Computed values

Crystal, Symmetry, Case, Functional, Remark, Formation energy [eV/atom]
ordered WS₁.₅Se₀.₅, P6̄m2, "P6̄m2 ordering, 15% unlike pairs", rev-vdW-DF2, doubtful: it includes the strain energy of another functional's geometry, -0.91